As measured, V2O5 (Pmmn) has a cohesive energy of 5.56 eV per atom. As measured, V2O5 (α, Pmmn) has a density of 3.4 g/cm³. V2O5 (P4/n) was studied in r²SCAN+rVV10, where its ρ_calc equals 3.59 g/cm³ and its cohesive energy per atom equals 5.93 eV atom⁻¹. Within r²SCAN+rVV10, Ag₃AlTe₃ (C222₁) is found to have a ρ_calc of 6.26 g/cm³, a signed distance to the hull of all other phases (positive above) of 57 meV atom⁻¹ and a cohesive energy per atom of 3.15 eV atom⁻¹. Within r2SCAN meta-GGA, ZnAl2SnSb4 (I-42m) is found to have a ρ_calc of 4.94 g/cm³, a signed distance to the hull of all other phases (positive above) of 4 meV atom⁻¹ and a cohesive energy per atom of 2.95 eV atom⁻¹. LiCu₂Mn₆Te₉ (Pmmn) was studied in r2SCAN meta-GGA, where its ρ_calc equals 5.11 g/cm³, its signed distance to the hull of all other phases (positive above) equals 74 meV atom⁻¹, its cohesive energy per atom equals 3.18 eV atom⁻¹ and its Fermi-level density of states equals 0.38 per eV per atom. Li₃Cu₃In₆Sn₂S₁₄ (P1) was studied in r²SCAN+rVV10, where its ρ_calc equals 4.22 g/cm³, its signed distance to the hull of all other phases (positive above) equals 25 meV atom⁻¹ and its cohesive energy per atom equals 3.77 eV atom⁻¹. Within DFT (PBEsol), La₈Mg (I4/mmm) is found to have a ρ_calc of 6.39 g/cm³, a signed distance to the hull of all other phases (positive above) of 21 meV atom⁻¹ and a Fermi-level density of states of 1.49 per eV per atom. ScCo₂In (Fm3̄m) was studied in r2SCAN meta-GGA, where its ρ_calc equals 7.48 g/cm³, its signed distance to the hull of all other phases (positive above) equals 60 meV atom⁻¹, its cohesive energy per atom equals 4.19 eV atom⁻¹ and its Fermi-level density of states equals 0.55 per eV per atom. Within r2SCAN meta-GGA, Sc₃HfN₄ (Pm3̄m) is found to have a ρ_calc of 6.75 g/cm³, a signed distance to the hull of all other phases (positive above) of -1 meV atom⁻¹, a cohesive energy per atom of 6.88 eV atom⁻¹ and a Fermi-level density of states of 0.14 per eV per atom.